## trigonal AlSiTe3 (P-31m)
r²SCAN+rVV10 results
volume: 29.2 Å³ per atom

## Dy5P4S (I4/m)
DFT (r2SCAN) results
volume: 22.4 Å³ per atom